rhombohedral Zn<sub>11</sub>Fe<sub>6</sub>Ti<sub>6</sub>O<sub>32</sub> [#166] was studied in r2SCAN+U, where its net moment equals 0.00 μB per atom.

Within r2SCAN, hexagonal MoAl<sub>2</sub> [#180] is found to have a net moment of 0.00 μB per atom.

Within PBEsol, rhombohedral CsRaBiTeO<sub>6</sub> [#166] is found to have a net moment of 0.00 μB per atom.

Within r2SCAN+rVV10, half-Heusler ZrPdGe [F-43m] is found to have a net moment of 0.00 μB per atom.

Within r2SCAN, tetragonal Co<sub>9</sub>Ga<sub>8</sub>Sb<sub>2</sub> [#123] (remark: the magnetic order is undecided) is found to have a net moment of 0.06 μB per atom.

triclinic Y<sub>5</sub>TaWO<sub>12</sub> [#2] was studied in r2SCAN, where its net moment equals 0.00 μB per atom.

Rb6Ta5V5O28 [Pm] was studied in r2SCAN, where its net moment equals 0.00 μB per atom.

Within HSE06, tetragonal Zn<sub>2</sub>SiS<sub>4</sub> [#121] is found to have a net moment of 0.00 μB per atom.